Calculated properties

fcc Rh Σ9 (114)[1-10] symmetrical tilt grain boundary with F impurity, one solute per 1.23 nm² of boundary area; RPBE (remark: the same calculation in r2SCAN missed its lab check); minimum segregation energy over all sites, relative to a substitutional site in bulk Rh (negative if bound) -0.77 eV